CoPtGe2 (P2_1/m), Au(Co) defect, 1/8 substitution by HSE → density of states N(E) averaged over approximately EF ± 0.4 eV 0.179 states/eV per atom
ordered Mg0.5Zn0.5Sc (P4mm), Ga(Zn) defect, 1/8 substitution by OFR2 (remark: doubtful: it includes the strain energy of another functional's geometry) → ΔE_sub -0.43 eV
Pt5Pd (P4/mmm) by GGA-PBEsol → density of states N(E) averaged over approximately EF ± 0.4 eV 1.575 states/eV per atom
NbAu4 (I4/mmm) by r²SCAN → V/N 17.5 Å³/atom
Pt2GaSi (P2_1/m) by DFT-LDA (remark: doubtful: it includes the strain energy of another functional's geometry) → ΔEf -0.75 eV/atom
Sr2Sb2Te (I4/mmm), (101) surface, 16.6 Å film by MS0 → work function Φ 2.67 eV
Ru2CuAl3 (Pmma) by HSE12s → theoretical VBM–CBM gap 0.00 eV
MgZnPt3Si (R3m) by GGA-PBEsol → V/N 15.5 Å³/atom